Compound  Space group  Theory  Remark  Barrier to splitting gaseous CH4 in r2SCAN [eV]  Transition-state energy for splitting CH4 in r2SCAN [eV]  Energy of CH4's fragments side by side in r2SCAN [eV]
SiTe(0001)  R3m  r2SCAN  on the Si side of (0001), next to Si  2.076  2.08  0.47